Computed values

Formula & Symmetry & Method & Magnetic moment per atom [μB per atom] \\
\hline
Na3TlGeO4 & P212121 & LDA & 0.00 \\